* trigonal Sn3Cu2 (P-3m1): HSE03 density of states within about 0.2 eV of the Fermi energy 0.392 states/eV per atom
* tetragonal AlCr6Si (P4/mmm): optB88-vdW (remark: doubtful) density of states within about 0.2 eV of the Fermi energy 0.652 states/eV per atom, spin polarization around the Fermi energy -37.51 %, maximum atom-resolved spin moment 1.708 μ_B